Crystal	Case	Method	Remark	a_iso(¹⁷O) [MHz]	¹⁷O anisotropic hfi parameter (A∥ − a)/2 [MHz]	Electric quadrupole interaction constant eQV_zz/h of O-17 [MHz]	Quadrupolar asymmetry parameter η_Q	Integrated spin magnetization in the atom's Voronoi volume [electrons]	Integrated s spin density inside the atomic PAW sphere [electrons]
m-ZrO2	carbon substituting for oxygen next to titanium substituting for zirconium, charge -1, spin 1/2, on the O site with 4 Zr at a mean 2.21 Å, about C1 symmetry, nucleus: O with 3 Zr at 2.12 to 2.21 Å and 1 Ti at 2.32 Å, 2.57 Å from the atom with the most spin	HSE06 hybrid DFT	this charge is never the stable one	-23.1	-9.54	-1.24	0.35	0.059	0.003